- low-density amorphous InGaZnO4 (5.24 g/cm³), O atom (bonded to 1 In, 1 Ga and 1 Zn; to 1 In, 1 Ga and 2 Zn without the defect; 2.16 Å from the defect) at an O vacancy (charge 0; the missing O was bonded to 2 In and 1 Ga; nearest metals In at 1.7 Å, In at 1.8 Å, Ga at 2.2 Å, Ga at 2.9 Å and In at 3.4 Å): DFT (r2SCAN) (remark: such values missed their lab check; a learned potential made the glass; the sign means little, as η is near 1) ¹⁷O QCC (C_Q) -3.29 MHz, EFG asymmetry parameter η 0.93